Calculations on an O vacancy holding one H (charge 0; as H on metal; the missing O was bonded to 1 In, 1 Ga and 2 Zn; nearest metals Ga at 1.9 Å, Zn at 2.0 Å, Zn at 2.3 Å, In at 2.8 Å and Ga at 3.6 Å) in amorphous In-Ga-Zn oxide (In:Ga:Zn = 1:3:6) with HSE06 on r2SCAN geometries (remark: not checked against measurements; a learned potential made the glass; it may ionize in a larger cell; this form is never the stable one in HSE06) yield a standard deviation of the whole ESR pattern from In, Ga and H hyperfine splittings of 642.7 mT, a standard deviation of the whole ESR pattern from In, Ga and H hyperfine splittings (without the nucleus that adds most) of 6.6 mT and a participation ratio of the spin (as a share of a cell of about 150 atoms) of 0.029.
With PBEsol, we obtain for randomly distributed Mo_Ir substitutional defects in iridium (space group Fm3̄m) (2.9 for every 100 atomic sites of the perfect crystal) a density of 22.3 g/cm³ and a volume change from the perfect crystal with as many sites (uncertain by 0.5 points or more) of 0.2 %.
Calculations on a supported Zn_5 cluster on the θ-TaN(0001) surface with a complete NH layer in the next N positions (minimum-energy configuration found, non-reacted with the surface) with RPBE (remark: the same calculation in r2SCAN+rVV10 missed its lab check; a larger cell may hold a lower, longer shape; an idealized termination) yield a binding energy per atom against isolated adatoms (positive if bound) of 0.06 eV, an energy to detach one atom as an isolated adatom of -0.17 eV, an energy per atom relative to the bulk metal of 0.68 eV and a binding energy per atom against free atoms (positive if bound) of 0.06 eV.
Calculations on interstitial Zn near the interface of amorphous SiO₂ on amorphous InGaZnO₄ (model 2) (distance to interface 1 = 0.7 Å, in a-SiO₂, CN(O) = 4 at q = +2, CN(O) = 4 at q = 0) with HSE06 (remark: one site in one model; shallow levels aren't counted; includes a wider rearrangement of the stack) yield a stable charge with the Fermi level at the VBM of amorphous InGaZnO4 of 2 e and a stable charge with the Fermi level at the CBM of amorphous InGaZnO4 of 0.00 e.
With HSE06, we obtain for Co on Hf's site in HfSiO4 (space group I41/amd) (charge +1, spin 3, about C1 symmetry, nucleus: O with 1 Si at 1.62 Å, 1 Co at 2.03 Å and 1 Hf at 2.11 Å, 2.03 Å from the atom with the most spin) (remark: a lower, rearranged state exists; the ground state is unsure) an isotropic ¹⁷O hyperfine coupling a of -9.46 MHz, an axial ¹⁷O hyperfine coupling b (A∥ = a + 2b) of -4.57 MHz, a quadrupole coupling eQVzz/h of ¹⁷O of 4.02 MHz, a field-gradient asymmetry η of 0.25, a net spin on the atom (in its Voronoi cell) of 0.144 electrons and a net s spin on the atom (in its PAW sphere) of 0.008 electrons.
Calculations on the point defect O_N in 2H-aluminum nitride (total spin moment of 1 μB in the 0 charge state and 0 μB in the -1 charge state) with HISS + one-dimensional multiphonon theory with HSE06 coupling (remark: one charge is never the lowest (negative U); one vibration describes it poorly; such values missed their lab check badly, and real capture can be far faster) yield a direct multiphonon capture cross-section at 300 K (electron capture at charge 0) of 6.6e-15 cm².
With binary-encounter-Bethe (BEB) theory on G0W0 levels//ωB97X-D3(BJ), we obtain for gaseous Ni(OH)2 (name: dihydroxonickel) (remark: not checked against measurements) an electron-impact ionization rate coefficient (Maxwellian electrons, kT = 2 eV) of 1.2e-16 m³/s, an electron-impact ionization rate coefficient (Maxwellian electrons, kT = 3 eV) of 1.2e-15 m³/s, an electron-impact ionization rate coefficient (Maxwellian electrons, kT = 5 eV) of 8.2e-15 m³/s and an electron-impact ionization rate coefficient (Maxwellian electrons, kT = 10 eV) of 4.5e-14 m³/s.
Calculations on the reaction O-H* + InMe3 → O-InMe2* + CH4 (first ligand exchange) on α-quartz SiO2(0001) with 9.7 geminal silanols per nm² (1.44 nm² cell) with transition-state theory on ωB97M-V//r2SCAN+rVV10 (remark: r2SCAN+rVV10 missed its lab check on barriers) yield a log10 of the rate constant of crossing the barrier in s⁻¹ (from the adsorbed state, 300 °C) of 7.1 and a log10 of the rate constant of crossing the barrier in s⁻¹ (from the adsorbed state, 400 °C) of 7.8.
With PW6B95-D3(BJ)//ωB97X-D3(BJ), we obtain for the reactant complex for gas-phase abstraction from MoCl₄ by SiCl₃ to give MoCl₃ and SiCl₄ (multiplicity = 4) (remark: not checked against measurements) an enthalpy at 298 K relative to the separated reactants of -51.3 kJ/mol.
Calculations on the P_In-P_In associate in zinc-blende indium phosphide (charge +2, Cs symmetry, local vibrational mode: the 7th highest of 12 found about its light atoms, mostly of atoms other than the defect's P and P, in a phonon gap) with r2SCAN (remark: its lab check passed, but had no case like this; the defect has a further local mode, which wasn't calculated; further local modes may be missing; may depend on the cell's size and k-points) yield a harmonic wavenumber of 264 cm-1.
With RPBE, we obtain for the V_Zr-Cᵢ associate in zirconium trialuminide (space group I4/mmm) (D0_23 structure) (remark: not checked against measurements) a formation energy relative to that of C's most stable site (extreme Al-rich limit, where a native defect costs no energy) of 0.00 eV, a formation energy relative to that of C's most stable site (extreme Zr-rich limit, where a native defect costs no energy) of 2.42 eV and a formation energy relative to that of C's most stable site (chemical potentials midway between their two extremes) of 1.20 eV.
Calculations on the aqueous cleavage of the Si-Sb bond of SiF3-SbH2 (a cluster model of antimony-doped silicon) by HF (associative pathway, 3 additional explicit waters, etchant concentration 1 mol/L) with ωB97M-V/SMD//B3LYP-D4 (remark: this method missed its lab check) yield a Gibbs energy barrier at 25 °C (largest rise from the reactants or any minimum reached first) of 63.4 kJ/mol, a log10 of the Eyring rate per bond in s⁻¹ (25 °C, 1 mol/L of etchant) of 1.7 and a log10 of the second-order Eyring rate constant per bond in L mol⁻¹ s⁻¹ (25 °C, dilute limit) of 1.7.
Calculations on an O atom (neighbours Ga at 1.91 Å (which has 4 O), Zn at 1.96 Å (3 O), Zn at 2.07 Å (4 O), Zn at 2.14 Å (4 O); 3.06 Å from the defect) at an O vacancy with one H 2.2 Å away (charge -1; as H on metal; the missing O was bonded to 1 Ga and 3 Zn; the metals nearest to the vacant site are Ga at 1.5 Å, Zn at 1.7 Å, Zn at 1.8 Å, Zn at 2.0 Å and Ga at 3.3 Å) in amorphous Ga-Zn-O with Ga:Zn = 1:1 with LAK on r2SCAN geometries (remark: such values missed their lab check; a learned potential made the glass; metals trap two of the electrons) yield a quadrupole coupling C_Q of ¹⁷O of 1.63 MHz and a field-gradient asymmetry η of 0.35.
With r2SCAN, we obtain for an O atom (of a hydroxyl; neighbours Ga at 1.89 Å (which has 5 O), Zn at 2.00 Å (4 O); H at 0.976 Å; 0.98 Å from the defect) at interstitial H (charge +1; as a hydroxyl; nearest metals Ga at 2.4 Å, Zn at 2.6 Å, Ga at 2.7 Å, Ga at 3.3 Å and In at 3.4 Å) in amorphous 1:2:1 indium-gallium-zinc oxide (remark: not checked against measurements; a learned potential made the glass; without the cell's charged background, about 0.2 eV higher per unit of positive charge; with the core hole its sign may differ) an initial-state O 1s binding-energy shift (relative to its element's mean in the defect-free film) of 1.18 eV and an initial-state O 1s binding-energy shift (relative to the same atom without the defect) of 1.39 eV.
Calculations on the reaction in water in which HF and H₃O⁺ jointly split the Sn–N bond of a SnF₃-NHSn(OH)₃ cluster mimicking an oxidized tin nitride surface (1 M pre-complexed etchant, +3 explicit H2O, new metal-ligand bond forms first) with PBE0-D3(BJ)/SMD//B3LYP-D4 (remark: this method missed its lab check; the change with temperature is unreliable; the metal has fewer neighbors than in many solids, so may react far more easily than its film; the metal may hold too few waters; ωB97M-V's barriers on metals are below measured ones; forms with a further bridge, which can be much lower, were left out) yield a log10 of the Eyring rate per bond in s⁻¹ (80 °C, 1 mol/L of preassociated etchant) of -1.6.
Calculations on a shorted capacitor of tetragonal (P4mm) BaTiO3 (001) between VN(001) electrodes (16 cation planes thick, ending in TiO2 below and BaO above, rock-salt VN strained to fit the film, abrupt single-domain model, at the bottom electrode) with RPBE on r2SCAN+rVV10 geometries (remark: the same calculation in r2SCAN+rVV10 missed its lab check; carriers spilled into the film in r2SCAN+rVV10, so barriers and fields reflect a pinned band edge, not the interface; includes any change in the interface's bonding) yield a change in the electron barrier on polarization switching (pointing away from the electrode minus toward it) of -0.06 eV.